DFT results

* La2Rh5B4 (Fmmm): BEEF-vdW density of states within about 0.4 eV of the Fermi energy 0.367 states/eV per atom
* MoSrGeO5 (C2/c): r2SCAN+D3(BJ) largest atomic spin magnetic moment 1.201 μB